| Compound | System | Method | Remark | Average N–O bond length (3 bonds of the defect N, 96-site supercell, single k-point) [Å] |
|---|---|---|---|---|
| monoclinic HfO2 | Sn-N pair (Sn_{Hf}–N_{i}), C1 geometry, q = +3 | RPBE at r2SCAN's lattice | the structure may be metastable in r2SCAN | 1.425 |